First-principles data

[r2SCAN+rVV10] Ba2 Ce1 P4 Pa1 (space group P2/m): density of states at the Fermi energy = 0.50 per eV per atom
[r2SCAN+U shifted to the HSE06 gap] Ag1 Cr1 O8 S2 (space group C2/m): static refractive index n(0) = 1.75, optical permittivity ε_opt = 3.08, n(589 nm) = 1.78, optical birefringence (λ → ∞) = 0.035, birefringence at 589 nm = 0.044, Abbe number V_d = 35
[r2SCAN+rVV10] C1 Nb1 S2 Ta1 (space group P3m1): interband contribution to ε_2 at 3 eV = 13, interband contribution to ε_2 at 5 eV = 11
[r2SCAN+rVV10] I4 Sn1 Tl2 (space group Cmmm): energy above the convex hull = 50 meV/atom, cohesive energy = 2.60 eV per atom, ρ_calc = 5.34 g/cc, formation energy per atom including spin-orbit coupling = -0.541 eV per atom
[r²SCAN] Mg2Pd3In3 (space group P63/mcm): interband contribution to ε_2 at 3 eV = 9.8, interband contribution to ε_2 at 5 eV = 4.9
[r²SCAN] Ag1 In1 O8 Se2 (space group R-3): principal EFG component V_zz at the Se site = -6.95 ×10²¹ V/m², asymmetry parameter η of the Se EFG tensor = 0.00
[r²SCAN] ordered SrAu2Ga0.5Al1.5 (space group P-4m2): colour parameter L* = 88, redness (a*) = -2, CIELAB b* = 4, colour coordinate C* (CIELAB) = 4
[r2SCAN+rVV10] Ba4 Bi5 Ge2 (space group P2/m): ε′(633 nm) = 3.1, imaginary permittivity ε″ at 633 nm = 13